DFT results

Formula & Space group & System & Functional & Remark & p-projected spin magnetization within the atom's PAW sphere [electrons] \\
\hline
α-Al₂O₃ & - & Ge atom occupying an Al lattice site, charge -2, spin 1/2, about C3 symmetry, nucleus: O with 4 Al at 1.87 to 1.99 Å, 2.86 Å from the atom with the most spin, mean of 3 alike & DFT-HSE06 & this charge is never the stable one & 0.024 \\
m-HfO₂ & - & interstitial Mo atom, charge -3, spin 1/2, about C1 symmetry, nucleus: O with 3 Hf at 2.01 to 2.14 Å, 3.1 Å from the atom with the most spin & DFT-HSE06 & this charge is never the stable one & 0.025 \\
α-quartz SiO₂ & No. 154 & defect pair of an O vacancy defect and a Ge atom occupying a Si lattice site, charge -1, spin 1/2, about C1 symmetry, nucleus: O with 2 Si at 1.60 to 1.65 Å, 3.67 Å from the atom with the most spin & DFT-HSE06 & a lower, rearranged state exists & 0.015 \\